When an Ir_Os center in OsHCl6 (space group C2/m) (1 in 4) is calculated with SCAN+rVV10, the net spin moment of the cell is 0.999 μB and the largest spin moment on one atom is 1.887 μB.
When the (100) surface of LaTl5Te4 (space group C2/m) (9.9 Å film) is calculated with DFT-PBEsol, the electron affinity is 2.96 eV.
When a sheet of V2MgO2F8 (space group C2/m) (1 layer) is calculated with r2SCAN+D3(BJ), the electron affinity is 6.40 eV.
We ran DFT-r2SCAN on Ni3PtFe3Mn (space group Imm2) and found that its volume is 12.2 Å³/atom.
When RbCs3Ge2Cl6Br2 (space group Amm2) is calculated with GAM, the formation energy is -1.50 eV/atom.
When Mo4Ni3 (space group P6/mmm) is calculated with DFT-PBEsol, the density of states within about 0.4 eV of the Fermi level is 1.133 states/eV per atom, the shear modulus (Hill average) is 103.5 GPa, the Young's modulus (Hill average) is 275.6 GPa, the elastic constant C11 is 407.9 GPa, the elastic constant C12 is 247.6 GPa and the elastic constant C13 is 146.2 GPa.
When AlGaFe (space group I4mm) is calculated with DFT-PBEsol, the shear modulus (Hill average) is 101.2 GPa, the Young's modulus (Hill average) is 250.4 GPa, the elastic constant C11 is 252.5 GPa, the elastic constant C12 is 116.8 GPa, the elastic constant C13 is 117.5 GPa and the elastic constant C33 is 225.4 GPa.
When a neutral V_Cl center (site 3 of 3) in titanous chloride (space group C2/c) (32-atom cell, Ti-rich) is calculated with SevenNet-l3i5+D3(BJ) (machine-learned potential), the formation energy is 0.74 eV.